Calculations on an excess boron atom in a-Ta₄N₅ (no ZPVE, mean of per-cell values) with r²SCAN (remark: not checked against measurements; a most stable site has a host atom moved to another place, and a lower one may have been missed; a learned potential made the glass) yield a per-atom solution energy at the ground-state site, relative to α-rhombohedral boron of -0.50 eV.
Calculations on an excess helium atom in a-Ti₃₅Al₁₅N₅₀ (in one cell, at the most stable site, with nearby atoms N 2.40, N 2.44, N 2.47, Al 2.51, N 2.64, Al 2.73, N 2.73, Al 2.86, Ti 2.92, Ti 2.94, Ti 2.97, Ti 2.98, Ti 3.17, Ti 3.47, Ti 3.69 Å away, without zero-point energy) with RPBE on rescaled r2SCAN geometries (remark: not checked against measurements; the glass itself settled at a site, which makes this unsure; a learned potential made the glass) yield a solution energy of helium at the most stable site per atom, w.r.t. He gas of 0.77 eV.
With RPBE on rescaled r2SCAN geometries, we obtain for an extra Ar atom in amorphous TaN (in one cell, at the most stable site, with nearby atoms N 2.54, Ta 2.62, N 2.71, Ta 2.77, N 2.79, N 2.80, Ta 2.85, N 2.91, Ta 3.34 Å away, without zero-point energy) (remark: not checked against measurements; a most stable site has a host atom moved to another place, and a lower one may have been missed; a learned potential made the glass) a solution energy of argon at the most stable site per atom, w.r.t. Ar gas of 3.90 eV.